According to rev-vdW-DF2, Sr2Ru2NiIrAs4 (C222) (-1.2% biaxial strain in the (010) plane) has a DOS within ~0.2 eV of EF of 0.561 states/eV per atom, an E_strain of 1.933 meV per atom and a mean in-plane normal stress in the tension-positive convention of -1.553 GPa.
At the PBEsol level, AgHg₂InS₄ (I4̄2m, tetragonal) (+1% uniaxial strain along [001]) (remark: without LO-TO splitting) shows a highest Γ-point phonon frequency of 297 1/cm.
According to HISS, NaLiCuPS₄ (I4̄, tetragonal) (-1.6% biaxial strain in the (001) plane) has a calculated band gap of 3.75 eV.
At the rev-vdW-DF2 level, InLaPt₂Al₂ (P3̄m1, trigonal) shows a DOS within ~0.2 eV of EF of 0.517 states/eV per atom, a shear modulus (VRH average) of 39.47 GPa, an aggregate Young's modulus Y (VRH) of 105.3 GPa, a c11 of 188.5 GPa, a c12 of 99.31 GPa and a c13 of 74.54 GPa.
At the r2SCAN+D3(BJ)-ATM level, ordered Mo₀.₂₅W₀.₇₅ (P2/m, monoclinic) shows a cell volume per atom of 15.8 Å^3/atom.
At the HSE06 level, ordered Sr₀.₇₅Ca₀.₂₅Br₂ (I4/mmm, tetragonal) (-1.5% uniaxial strain along [001]) (remark: without LO-TO splitting) shows a highest Γ-point phonon frequency of 152 1/cm.
According to PBEsol, Zr₄RuAlC₂ (P6̄m2, hexagonal) has a bulk modulus B of 154 GPa.
At the AM05 level, KAg₃ZrSe₄ (P4̄3m, cubic) shows a bulk modulus B of 32 GPa.